DFT results

IrSi (iridium silicide) (space group Pnma), vacancy-mediated Ga diffusion, on Si's site, paired with a vacancy of Si, axes b < a < c | RPBE on r2SCAN geometries (remark: not checked against measurements; activation energies built on it missed their lab check) | migration barrier (along [010]): 1.10 eV | upper bound on the migration barrier (in all three dimensions): 1.63 eV | top of the highest hop in which the guest moves (above the lowest guest-vacancy pair): 0.68 eV
diffusion of the B interstitial or interstitialcy along the Σ3 (112)[1-10] symmetric tilt grain boundary in diamond-cubic Si, charge 0 | HSE (remark: not checked against measurements) | migration barrier (along [1-10]): 1.14 eV | migration barrier (along [11-1]): 1.49 eV
diffusion of the O self-interstitial along the (-101) twin boundary in monoclinic HfO2, charge -2 | DD-PBE0 (remark: the same calculation in r2SCAN missed its lab check; no finite-size charge correction; may depend on the cell's width) | migration barrier (along [010]): 1.72 eV | migration barrier in the easiest direction minus the bulk's: 0.88 eV
Ru2Al3 (space group I4/mmm), In migration by the vacancy mechanism, on Ru's site, paired with a vacancy of Ru | optB86b-vdW on r2SCAN geometries (remark: not checked against measurements; an upper bound; activation energies built on it missed their lab check) | migration barrier (within the (001) plane): 3.23 eV | upper bound on the migration barrier (in all three dimensions): 6.17 eV | top of the highest hop in which the guest moves (above the lowest guest-vacancy pair): 2.18 eV